Nb3Ti2N5 [No. 187] was studied in GGA-PBEsol, where its computed band gap equals 0.0 eV.

In experiments on unstrained In4Se3 (orthorhombic, Pnnm), the band gap is 0.64 eV (direct). tetraindium triselenide (In4Se3) [No. 166] (on the lattice of In4Te3) was studied in r²SCAN, where its computed band gap equals 0.0 eV.

Within GGA-PBEsol, MgRh2Si [Fm-3m] is found to have a volume of 13 Å³ per atom.

Within HISS, Al3PdSr [No. 107] (+3.38% shear strain between [001] and [110]) is found to have a computed band gap of 0.0 eV.

Au2ZnMgK2Se4 [No. 21] was studied in r2SCAN+D3(BJ) (remark: doubtful: the cell and its end members may not have kept one structure), where its energy of mixing from KMgAuSe2 and KZnAuSe2 in the P2/c structure equals 2.365 meV/atom.

BaAg2Sn [R-3m] was studied in r²SCAN, where its volume equals 29 Å³ per atom.

Within HSE, Ga2ScYN4 [No. 99] is found to have a formation energy of -0.9 eV per atom.

Within PBEsol+DMFT, GaV2C [No. 166] is found to have a computed band gap of 0.0 eV.

Mg2Pd3Zn [P4/mmm] was studied in SevenNet-0 (machine-learned potential) (remark: doubtful: it relaxed to a cell whose proportions differ from the given one's by over 8%; without LO-TO splitting), where its highest zone-center phonon frequency equals 273 cm⁻¹.

Within r²SCAN, BaRh2Cd [R-3m] is found to have a formation energy of -0.2 eV per atom.

Within GGA-PBEsol, Hf2BaAs2 [No. 139] is found to have a resistivity times mean free path, ρλ (in the basal plane) of 13.24 10⁻¹⁶ Ω m², a resistivity times mean free path, ρλ (along c) of 17.37 10⁻¹⁶ Ω m², a Poisson's ratio (Hill average) of 0.266, a longitudinal speed of sound in a polycrystal of 3.419 km/s, a transverse speed of sound in a polycrystal of 1.932 km/s and an elastic Debye temperature of 219.5 K.

Within PET-OMAD-S (machine-learned potential), AlZr2Au3 [P4/mmm] is found to have a volume of 18 Å³ per atom.